First-principles data

[PBEsol] B4PAs2Sb(010) (space group Cm), 3.4 Å film: electron affinity = 4.27 eV
[r2SCAN] Zr3N4 (space group R-3m), (11-20) surface, 6.8 Å film: electron affinity = 2.27 eV
[r2SCAN] Ba2Cu2O3(100) (space group C2/m), 6.5 Å film: electron affinity = 1.42 eV
[PBEsol] ScIn2N3(010) (space group Immm), 4.6 Å film: electron affinity = 3.63 eV
[r2SCAN] PbSbO2I, slab model of the (110) surface, about 11 Å thick (on the ordered crystal's own axes), with Br for the outermost I: electron affinity = 3.30 eV
[PBEsol] Hg3S2Te (space group Cc), (010) surface, 6.5 Å film: electron affinity = 4.37 eV
[r2SCAN+D3(BJ)] Zr2Se3Te (space group Cm), sheet, 2 layers: electron affinity = 5.10 eV
[LDA] MgGa2SiN4 (space group I-42m), (100) surface, 11.4 Å film: electron affinity = 6.01 eV
[rSCAN] InAs(001) (space group P42/mnm), 6.5 Å film: electron affinity = 4.72 eV; vs experimental value: InAs (cubic, F-43m): electron affinity = 4.9 eV
[LDA] LaAs2(001) (space group P21/c), 20.3 Å film: electron affinity = 3.58 eV
[HSE06] Cs2IrCl4Br2(100) (space group I4/mmm), 7.4 Å film (remark: doubtful: the cells may be in different spin or electronic states, so their differences needn't come from the stated change): electron affinity = 5.69 eV
[HSE06] TiSe2, (001) film, about 8 Å thick: electron affinity = 5.34 eV
[PBEsol] RhAlCl6, substitutional Co impurity at the Rh site (Co_Rh) in a sheet, 1 in 4: electron affinity = 5.34 eV
[vdW-DF-cx] AuCoF6, 2D sheet: electron affinity = 7.49 eV
[HSE06] Rb2NiS2(010) (space group Immm), 10.7 Å film: electron affinity = 3.05 eV
[HSE06+D3] Hf3S5Te (space group P31m), 2D sheet, 4 layers (remark: doubtful): electron affinity = 4.83 eV
[r2SCAN+D4] hexagonal LaBr3(0001), 11.1 Å film: electron affinity = 3.39 eV
[r2SCAN+D4] CaLa2ThN4 (space group I4/mmm), (100) surface, 7.7 Å film: electron affinity = 1.37 eV
[PBEsol] KLi2Sb, slab model of the (010) surface, about 14 Å thick (on the ordered crystal's own axes), with In for the outermost Li: electron affinity = 3.45 eV
[HISS] Pb3SSeTe (space group C2/m), (100) surface, 13.0 Å film: electron affinity = 3.59 eV
[HSE12] In2AlP3(110) (space group Cmc21), 4.0 Å film: electron affinity = 3.05 eV
[PBEsol] CsRbPb2Bi2(010) (space group Imm2), 10.5 Å film: electron affinity = 3.38 eV
[SG4] BaV2F12 (space group P1), sheet, 2 layers: electron affinity = 6.62 eV
[HSE06] Cu2FeAlO4(10-10) (space group P-3m1), 12.2 Å film (remark: doubtful: this k-mesh is coarse for a metal): electron affinity = 4.32 eV